Calculated properties

- V_O + 2H defect close to the a-HfO2/1L-WS2 interface, at a depth of 1.1 Å in amorphous HfO2 from interface 1: HSE06+D3(BJ) (remark: one site in one model; the passivant doesn't stay bonded at the defect; the defect moves or rebonds away from this site; this method missed its lab check) Fermi level at the +4/+2 charge-state crossover, relative to the monolayer WS2 VBM 1.64 eV